Compound, Symmetry, Theory, Net moment [μB/atom]
CrPdAg2, P4/mmm, r2SCAN, 1.10